Calculated properties

At the r2SCAN + spin-orbit coupling level, C$_9$H$_6$CrO$_3$ (space group P2$_1$/m, #11) shows a spin-orbit-induced spin splitting in the valence band of 0.00 meV, a valence-band spin-splitting constant of 0.00 eV Å, a spin-splitting energy ΔE (CB) of 0.00 meV and a spin-splitting coefficient α$_{CB}$ of 0.00 eV Å.
According to r2SCAN + spin-orbit coupling, C$_7$H$_{12}$N$_2$O$_2$ (space group P$\bar{1}$, #2) has a spin-orbit-induced spin splitting in the valence band of 0.00 meV, a valence-band spin-splitting constant of 0.00 eV Å, a spin-splitting energy ΔE (CB) of 0.00 meV and a spin-splitting coefficient α$_{CB}$ of 0.00 eV Å.
At the r2SCAN + spin-orbit coupling level, CsLiCeBr$_6$ (space group P$\bar{3}$1c, #163) shows a spin-orbit-induced spin splitting in the valence band of 0.00 meV, a valence-band spin-splitting constant of 0.00 eV Å, a spin-splitting energy ΔE (CB) of 0.00 meV and a spin-splitting coefficient α$_{CB}$ of 0.00 eV Å.
According to r2SCAN + spin-orbit coupling, C$_{20}$H$_{30}$Se (space group C2, #5) has a spin-orbit-induced spin splitting in the valence band of 4 meV and a spin-splitting energy ΔE (CB) of 0.00 meV.
According to r2SCAN + spin-orbit coupling, NaMgAs (space group P4/nmm, #129) has a spin-orbit-induced spin splitting in the valence band of 0.00 meV, a valence-band spin-splitting constant of 0.00 eV Å, a spin-splitting energy ΔE (CB) of 0.00 meV and a spin-splitting coefficient α$_{CB}$ of 0.00 eV Å.
According to r2SCAN + spin-orbit coupling, K3CaHAs2O8 (space group C2/m) has a spin-orbit-induced spin splitting in the valence band of 0.00 meV, a valence-band spin-splitting constant of 0.00 eV Å, a spin-splitting energy ΔE (CB) of 0.00 meV and a spin-splitting coefficient α$_{CB}$ of 0.00 eV Å.
According to r2SCAN + spin-orbit coupling, Sr$_2$HgO$_2$Br$_2$ (space group C2/m, #12) has a spin-orbit-induced spin splitting in the valence band of 0.00 meV, a valence-band spin-splitting constant of 0.00 eV Å, a spin-splitting energy ΔE (CB) of 0.00 meV and a spin-splitting coefficient α$_{CB}$ of 0.00 eV Å.
According to r2SCAN + spin-orbit coupling, CsKNaCl3 (space group P21/m) has a spin-orbit-induced spin splitting in the valence band of 0.00 meV, a valence-band spin-splitting constant of 0.00 eV Å, a spin-splitting energy ΔE (CB) of 0.00 meV and a spin-splitting coefficient α$_{CB}$ of 0.00 eV Å.
According to r2SCAN + spin-orbit coupling, K$_2$In$_2$SnO$_6$ (space group C2/m, #12) has a spin-orbit-induced spin splitting in the valence band of 0.00 meV, a valence-band spin-splitting constant of 0.00 eV Å, a spin-splitting energy ΔE (CB) of 0.00 meV and a spin-splitting coefficient α$_{CB}$ of 0.00 eV Å.
At the r2SCAN + spin-orbit coupling level, Na$_5$OI$_2$Br (space group Immm, #71) shows a spin-orbit-induced spin splitting in the valence band of 0.00 meV, a valence-band spin-splitting constant of 0.00 eV Å, a spin-splitting energy ΔE (CB) of 0.00 meV and a spin-splitting coefficient α$_{CB}$ of 0.00 eV Å.
At the r2SCAN + spin-orbit coupling level, AcZnGeI (space group R$\bar{3}$m, #166) shows a spin-orbit-induced spin splitting in the valence band of 0.00 meV, a valence-band spin-splitting constant of 0.00 eV Å, a spin-splitting energy ΔE (CB) of 0.00 meV and a spin-splitting coefficient α$_{CB}$ of 0.00 eV Å.
According to r2SCAN + spin-orbit coupling, Rb2PdI4 (space group P4/mmm) has a spin-orbit-induced spin splitting in the valence band of 0.00 meV, a valence-band spin-splitting constant of 0.00 eV Å, a spin-splitting energy ΔE (CB) of 0.00 meV and a spin-splitting coefficient α$_{CB}$ of 0.00 eV Å.